DFT results

AgGe₁₂Si₁₆As₃ (space group P1); DFT-HSE06; computed E_g 0.45 eV
chalcopyrite AgGaSe₂ (space group I-42d); r2SCANh; computed E_g 1.46 eV [measured: band gap 1.83 eV (chalcopyrite, 300 K)]
AcCuGa₆ (space group P4/mmm); DFT-r2SCAN; computed E_g 0.00 eV
Sb₂TeS₂ (space group Pnma); G0W0 with spin-orbit coupling; computed E_g 0.95 eV
RbDy₂Ag₃Te₅ (space group Cmcm); DFT-HSE06 (remark: 4f levels left out); computed E_g 1.65 eV
K2NiF4-type Ca₂GeO₄ (space group I4/mmm); DFT-HSE06; computed E_g 5.18 eV
PtGa8Ge3Br32 (space group C2/m); DFT-HSE06; computed E_g 2.55 eV
Ba₃AlO₅ (space group I4/mcm); r2SCAN+rVV10; computed E_g 0.00 eV
RuZn₈Ge₇As₁₂P₄ (space group P1); DFT-HSE06; computed E_g 1.01 eV
ScInTe₃ (space group R-3m), non-spin-polarized; DFT-r2SCAN; computed E_g 0.63 eV
Mg₇Zn₁₆SnS₂₄ (space group Pm); r2SCANh; computed E_g 2.91 eV
BaS₄O₁₃ (space group C2/c); an optimally tuned hybrid with spin-orbit coupling; computed E_g 9.47 eV
Hg₄BeTe₅ (space group I-4); G0W0 with spin-orbit coupling; computed E_g 0.41 eV